Computed values

## a-InGaO (In:Ga = 1:5), Ga atom (with a share of the trapped electrons; neighbours O at 1.84, 1.90 and 1.94 Å; nearest metal Ga at 2.42 Å; 1.64 Å from the defect) at an O vacancy (charge 0; the missing O was bonded to 3 Ga; nearest metals Ga at 1.5 Å, Ga at 1.6 Å, Ga at 2.3 Å, In at 3.5 Å and Ga at 3.7 Å)
HSE06 ΔSCF on r2SCAN geometries results
remark: not checked against measurements; a learned potential made the glass
E_B(Ga 2p) − ⟨E_B(Ga 2p, defect-free film)⟩: -0.31 eV

## amorphous Ga-Zn oxide (Ga:Zn = 1:1), Ga atom (with a share of the trapped electrons; neighbours O at 1.87, 1.92 and 1.93 Å; nearest metal Ga at 2.64 Å; 1.58 Å from the defect) at an O vacancy (charge 0; the missing O was bonded to 3 Ga; nearest metals Ga at 1.6 Å, Ga at 1.7 Å, Ga at 2.4 Å, Zn at 3.0 Å and Zn at 3.4 Å)
r2SCAN ΔSCF results
remark: not checked against measurements; a learned potential made the glass
E_B(Ga 2p) − ⟨E_B(Ga 2p, defect-free film)⟩: -0.21 eV

## amorphous mixed oxide of indium, gallium and zinc in the atomic proportions 4:1:1, Ga atom (neighbours O at 1.84, 1.85, 1.85 and 1.88 Å; nearest metal In at 3.06 Å), defect-free, quenched sample 7
HSE06 ΔSCF on r2SCAN geometries results
remark: not checked against measurements; a learned potential made the glass
E_B(Ga 2p) − ⟨E_B(Ga 2p, defect-free film)⟩: 0.15 eV

## zinc-blende gallium arsenide (#216), Be_Ga-As_Ga pair, charge +1, atom: Ga with 4 As at 2.44 to 2.51 Å, 4.1 Å from the defect
r2SCAN ΔSCF results
remark: such values missed their lab check, which had only other elements; one k-point can split like atoms by about 0.3 eV
change in gallium 2p binding energy from its perfect-crystal value: 0.35 eV
initial-state term of ΔE_B(Ga 2p) (defective minus perfect crystal): 0.37 eV
screening contribution to the Ga 2p binding-energy shift with respect to the pristine crystal: -0.02 eV

## Al2SiO5/GaN(0001) interface, Ga atom (bonded to 1 O at 1.89 Å and 3 N at 1.93 to 1.95 Å; bonded to the added O; 0.9 Å into the GaN from the interface at the Ga face (0001) of GaN) at a Ga dangling bond (backed by three N) with added OH (charge 0; 0.2 Å into the amorphous Al2SiO5 from the interface at the Ga face (0001) of GaN) in a stack
r2SCAN ΔSCF on HSE06 geometries results
remark: atoms' shifts narrowly missed their lab check; one small model of the interface
Ga 2p chemical shift relative to the same atom in the absence of the defect: 0.65 eV

## GaN with SiO2 films on its polar faces, Ga atom (bonded to 3 N at 1.98 to 2.02 Å; 3.0 Å from the defect's centre; 0.6 Å into the GaN from the interface at the Ga face (0001) of GaN) at an O vacancy with added F (charge 0; spin moment 1 μB; 1.0 Å into the amorphous SiO2 from the interface at the Ga face (0001) of GaN) in a stack
r2SCAN ΔSCF on HSE06 geometries results
remark: atoms' shifts narrowly missed their lab check; one small model of the interface; the mean of any spin-split line
Ga 2p binding energy minus its average over interior sites of the GaN without the defect: -0.24 eV

## a-InGaO (In:Ga = 1:1), Ga atom (neighbours O at 1.85, 1.86, 1.86, 2.04 and 2.15 Å; nearest metal Ga at 2.94 Å; 2.53 Å from the defect) at interstitial H (charge +1; as a hydroxyl; nearest metals Ga at 2.5 Å, In at 2.6 Å, In at 2.9 Å, Ga at 3.1 Å and Ga at 3.2 Å)
HSE06 ΔSCF on r2SCAN geometries results
remark: not checked against measurements; a learned potential made the glass; without the cell's charged background, about 0.2 eV higher per unit of positive charge
E_B(Ga 2p) − ⟨E_B(Ga 2p, defect-free film)⟩: 0.00 eV

## a-GaZnO (Ga:Zn = 2:1), Ga atom (neighbours O at 1.91, 1.92, 2.11 and 2.17 Å; H at 1.54 Å; nearest metal Ga at 2.83 Å; 1.54 Å from the defect) at an O vacancy with one H 2.6 Å away (charge -1; as H on metal; the missing O was bonded to 3 Ga; the metals nearest to the vacant site are Ga at 1.4 Å, Ga at 1.6 Å, Ga at 2.2 Å, Ga at 3.4 Å and Zn at 3.4 Å)
r2SCAN ΔSCF results
remark: not checked against measurements; a learned potential made the glass; metals trap two of the electrons; without the cell's charged background, about 0.2 eV higher per unit of positive charge
E_B(Ga 2p) − ⟨E_B(Ga 2p, defect-free film)⟩: 0.01 eV